DFT results

DFT-PBEsol run on W/W(110), single adatom (remark: the same calculation in r2SCAN+rVV10 missed its lab check on metal adatoms) finished: adsorption energy from the free atom (negative if bound) = -7.724 eV
r2SCAN+rVV10 run on one Mo adatom on Mo(110) with substitutional Bi at x = 0.25 in the first atomic layer (remark: this method missed its lab check on metal adatoms; the adatom is metastable, as it's lower once it enters or rearranges the surface; the adatom is partly embedded, or the surface buckles under it; the added element's arrangement is assumed) finished: adsorption energy from the free atom (negative if bound) = -3.694 eV
DFT-PBEsol run on Au/Ti(0001) (single adatom) (remark: the same calculation in r2SCAN+rVV10 missed its lab check on metal adatoms; the program warned about an electronic state) finished: adsorption energy from the free atom (negative if bound) = -4.695 eV
r2SCAN+rVV10 run on a single Mo adatom on Rh(111) under 1.5% of biaxial tension (remark: this method missed its lab check on metal adatoms; the slab's magnetism may be an artefact) finished: adsorption energy from the free atom (negative if bound) = -4.681 eV
DFT-PBEsol run on a single Au adatom on bare AlN(10-10) (remark: the same calculation in r2SCAN+rVV10 missed its lab check on metal adatoms) finished: adsorption energy from the free atom (negative if bound) = -2.296 eV
DFT-PBEsol run on single Zn adatom on bare α-quartz SiO2(0001), closed by siloxane bridges (remark: the same calculation in r2SCAN+rVV10 missed its lab check on metal adatoms) finished: adsorption energy from the free atom (negative if bound) = -0.020 eV
r2SCAN+rVV10 run on Ni/Co(0001) (single adatom) (remark: this method missed its lab check on metal adatoms) finished: adsorption energy from the free atom (negative if bound) = -3.783 eV
DFT-PBEsol run on a single Cu adatom on bare MgO(100) (remark: the same calculation in r2SCAN+rVV10 missed its lab check on metal adatoms) finished: adsorption energy from the free atom (negative if bound) = -1.227 eV
r2SCAN+rVV10 run on single fluorine atom on the clean, distorted (100) face of cubic TaN (remark: not checked against measurements; the program warned about an electronic state; the slab's magnetism may be an artefact; a soft, vacancy-free slab, unlike the real crystal) finished: adsorption energy from the free atom (negative if bound) = -5.927 eV
RPBE run on single Mo adatom on Cu(111) with 0.25 ML Au substituted into the top layer (remark: the same calculation in r2SCAN+rVV10 missed its lab check on metal adatoms; the added element's arrangement is assumed) finished: adsorption energy from the free atom (negative if bound) = -2.037 eV
RPBE run on single Mo adatom on 3% biaxially tensile-strained Ta(110) (remark: the same calculation in r2SCAN+rVV10 missed its lab check on metal adatoms) finished: adsorption energy from the free atom (negative if bound) = -4.762 eV
RPBE run on single Ru adatom on a pseudomorphic Ag bilayer on Ru(0001) (remark: the same calculation in r2SCAN+rVV10 missed its lab check on metal adatoms; the adatom is metastable, as it's lower once it enters or rearranges the surface; the added element's arrangement is assumed) finished: adsorption energy from the free atom (negative if bound) = -2.762 eV
rev-vdW-DF2 run on single C adatom on bare Ti-terminated TiN(111) (remark: not checked against measurements; the program warned about an electronic state) finished: adsorption energy from the free atom (negative if bound) = -7.852 eV
DFT-PBEsol run on a single Cu adatom on Mg(0001) (remark: the same calculation in r2SCAN+rVV10 missed its lab check on metal adatoms) finished: adsorption energy from the free atom (negative if bound) = -2.779 eV
r2SCAN+rVV10 run on W/Pd(111) (single adatom) (remark: this method missed its lab check on metal adatoms; the slab's magnetism may be an artefact) finished: adsorption energy from the free atom (negative if bound) = -5.214 eV
rev-vdW-DF2 run on a single Cu adatom on bare β-Si3N4(0001) (remark: the same calculation in r2SCAN+rVV10 missed its lab check on metal adatoms; the surface is metastable, as it has a lower form) finished: adsorption energy from the free atom (negative if bound) = -3.116 eV